* TaVNb2S8, sheet: WC work function 5.51 eV